DFT results

AuPdTe4 in #12 | r²SCAN+rVV10 | width of hyperbolic range: 0.00 eV | mean interband ε2 from 800 to 2500 nm: 67
InMg2 in #2 | r2SCAN | width of hyperbolic range: 0.00 eV | mean interband ε2 from 800 to 2500 nm: 55
Bi6Ca2In in #12 | r²SCAN+rVV10 | width of hyperbolic range: 0.00 eV | mean interband ε2 from 800 to 2500 nm: 49
Ag2CaMg4 in #65 | r2SCAN | width of hyperbolic range: 0.00 eV | mean interband ε2 from 800 to 2500 nm: 33
As4Pt3RhSr2 in #115 | r2SCAN | width of hyperbolic range: 0.00 eV | mean interband ε2 from 800 to 2500 nm: 27
Cu4Ga2Sc3 in #164 | r2SCAN | width of hyperbolic range: 0.00 eV | mean interband ε2 from 800 to 2500 nm: 31
Ca6GaIn in #139 | r2SCAN | width of hyperbolic range: 0.00 eV | mean interband ε2 from 800 to 2500 nm: 32
In in Cmcm | r2SCAN | width of hyperbolic range: 0.00 eV | mean interband ε2 from 800 to 2500 nm: 52
AlMgRh2 in #123 | r2SCAN | width of hyperbolic range: 0.00 eV | mean interband ε2 from 800 to 2500 nm: 18
Ge2LaPdPt in #129 | r2SCAN | width of hyperbolic range: 0.00 eV | mean interband ε2 from 800 to 2500 nm: 36
As3Pt4Sr2Zn in #115 | r2SCAN | width of hyperbolic range: 0.00 eV | mean interband ε2 from 800 to 2500 nm: 20
Ag10CaPd2 in #69 | r2SCAN | width of hyperbolic range: 0.00 eV | mean interband ε2 from 800 to 2500 nm: 32